First-principles data

Formula; Case; Functional; Remark; BE(Hf 4f7/2) relative to E_vac of the surface prior to adsorption (single-line experimental calibration) [eV]
hydroxylated monoclinic HfO2(-111), with 2.3 terminal OH and 2.3 bridging OH per nm²; "surface Hf atom (bonded to 6 O, and to N of the adsorbate; 1.8 Å below the adsorbate-free surface's top heavy atom) beside the adsorbed product of the step O-Hf(NMe2)3* → O-HfH(NMe2)2* + MeN=CH2 (earlier: Hf(NMe2)4 binds at O-H and loses NMe2 as HNMe2), coverage 0.76 per nm²"; HSE06 ΔSCF on r2SCAN+rVV10 geometries; "its lab check passed, but had no case like this; its calibration, in a metal, may not carry over; the product may have lower forms; less sure for a transition metal in a compound"; 21.33
low-cristobalite SiO2 (101) facet terminated by single silanols at 4.9/nm²; "Hf atom (in Cl3H2HfO3Si; bonded to 3 O, and to 2 O of the surface) of the adsorbed product of the step Hf-O-H* + SiCl4 → Hf-O-SiCl3* + HCl (earlier: HfCl4 binds at O-H and loses Cl as HCl, then H2O replaces the grafted group's Cl with OH, releasing HCl (three times)), coverage 0.61 per nm²"; HSE06 ΔSCF on r2SCAN+rVV10 geometries; "its lab check passed, but had no case like this; its calibration, in a metal, may not carry over; the product may have lower forms; less sure for a transition metal in a compound"; 23.00